Computed values

Within r2SCAN+rVV10, In1 Li3 O3 (space group R-3, #148) is found to have a theoretical density of 4.38 g/cc, a formation energy with respect to competing phases of 22 meV atom⁻¹ and an atomisation energy per atom of 4.27 eV per atom. In experiments on In1 Li3 O3 (P-3c1), the density is 4.4 g/cm³ (single crystal, X-ray density, X-ray diffraction).